First-principles data

Ni₂PdGa₃ (space group P4/mmm, no. 123) / r²SCAN / mean imaginary part of the interband dielectric function from 800 to 2500 nm 8.8
Y12Pd6Al (space group Im-3) / r²SCAN / electron occupation of the 4d subshell per yttrium atom 1.9 / occupied Y 4d band centre relative to EF -1.52 eV / electron occupation of the 4d subshell per palladium atom 9.3 / occupied Pd 4d band centre relative to EF -3.57 eV / electron occupation of the 3p subshell per aluminum atom 2.7 / occupied Al 3p band centre relative to EF -1.43 eV
C₂₂H₁₂N₆NiS₄ (space group P-1, no. 2) / r2SCAN+rVV10 / electric field gradient (EFG) Vzz at nickel nuclei -10.1 ×10²¹ V/m² / nickel electric field gradient (EFG) asymmetry parameter 0.87 / absolute value of the nuclear quadrupole coupling constant of nickel 39.5 MHz / highest nuclear quadrupole resonance frequency of nickel 22.1 MHz
MgCoGa (space group Imma) / r²SCAN / average Bader volume per Mg atom 5.9 Å³ / average Bader volume per Co atom 18.3 Å³ / average Bader volume per Ga atom 19.7 Å³
La2Cu3GaSn4 (space group P-4m2) / r²SCAN / La 5d PDOS at EF (states/eV/La atom) 0.28 / La 4f PDOS at EF (states/eV/La atom) 0.10 / Cu 3d PDOS at EF (states/eV/Cu atom) 0.065 / Ga 4s PDOS at EF (states/eV/Ga atom) 0.095 / Ga 4p PDOS at EF (states/eV/Ga atom) 0.095 / Sn 5s PDOS at EF (states/eV/Sn atom) 0.029
Ca₂NiIr₄P₃ (space group P-4m2, no. 115) / r²SCAN / modulus of the Ni atomic spin moment with SO coupling 0.55 μB
CuNiFeF₆ (space group P4₂nm, no. 102) / HSE / maximum magnitude of the atomic-sphere moment μ(Fe) 3.47 μB / maximum magnitude of the atomic-sphere moment μ(Ni) 1.75 μB / maximum magnitude of the atomic-sphere moment μ(Cu) 0.82 μB
MgPtAsO₆ (space group P-31c, no. 163) / r²SCAN / saturation magnetization 0.12 T / spin polarization at the Fermi level -95 %